DFT results

Task: estimate the r2SCAN+rVV10//rev-vdW-DF2 result for IrF₅(ads) → IrF₄(ads) + F(ads) on the Ir(211) surface (remark: the same calculation in rev-vdW-DF2 missed its lab check).
Answer: activation barrier from the adsorbed reactant 0.23 eV

Task: estimate the PBEsol ΔSCF on r2SCAN+rVV10 geometries result for an F atom (in F4Hf; bonded to Hf, and to Si of the surface) of reacted HfF4 (turned into ClF4Hf (with Cl from the slab, on Si)) on Si(100)-(2×1), with one Cl on each dimer atom (coverage 0.85 per nm²) (remark: its lab check passed, but had no case like this; other products may be lower).
Answer: core-level F 1s binding energy (from the vacuum level of the adsorbate-free surface, calibrated to one measured line) 691.80 eV